{"formula": "atomic Cl adsorbed on Si-terminated CoSi2(111) precovered with 9.9 Cl per nm²", "case": "surface cell area 1.12 nm²", "xc": "rev-vdW-DF2", "remark": "the surface itself rearranges; the layer rearranges into a lower form than its reference; the layer has a lower arrangement that the search missed; may include a further rebuilding of the surface", "minimum bond length from adsorbed-species chlorine to surface silicon [Å]": 2.10}
{"formula": "atomic Cl adsorbed on Si-terminated C54-TiSi2(111) precovered with 1.7 C6H6 per nm²", "case": "surface cell area 1.82 nm²", "xc": "rev-vdW-DF2", "minimum bond length from adsorbed-species chlorine to surface silicon [Å]": 2.26, "minimum bond length from adsorbed-species chlorine to surface titanium [Å]": 2.77}